{"formula": "Ir(acac)(CO)2/CH3CH2I/H2 thermal ALD process for Ir on Ir(111)", "case": "doses: 10 Pa for 2 s then 100 Pa for 10 s then 100 Pa for 10 s, with 5 s purges, acac: acetylacetonate", "xc": "a mean-field microkinetic model on optB88-vdW//rev-vdW-DF2 (worse than guessing on published processes)", "remark": "this model missed its lab check; the model has no sink for the precursor's carbon, so any that stays limits growth; no growth of Ir, with solid C favoured; that may be false, as this functional puts deposition too far uphill; not yet steady", "net Ir deposition per ALD cycle at 100 °C [atoms/nm²]": 0.0051}